1. beta′-lithium nickel phosphate: r2SCAN+U+rVV10 E_f -2.25 eV per atom
2. Cs7CuPt4Br8Cl16 (Cm): HSEsol E_f -1.23 eV per atom